When Ge₄S₇O (space group Cm) is calculated with MACE-MPA-0 (machine-learned potential) (remark: doubtful: it includes the strain energy of another functional's geometry), the mixing energy relative to GeS₂ and GeO₂ in the P63mc structure is 64.56 meV per atom.